First-principles data

formula  method  remark  Schottky barrier to the valence band [eV]
amorphous Al2O3 with a NiSi3 overlayer  r2SCAN with HSE06 band edges  a learned potential made the glass; doubtful  4.344
amorphous ZrO2 with a MoPt overlayer  r2SCAN with HSE06 band edges  a learned potential made the glass; doubtful  3.425